According to DFT-PBE, Sc$_3$AlN$_4$ in Pm$\bar{3}$m, No. 221 has a Θ$_D$ (elastic) of 915.8 K.
According to rigid-ion Morse (force field), MgZnSiO$_4$ in C2/m, No. 12 has a Θ$_D$ (elastic) of 528.9 K.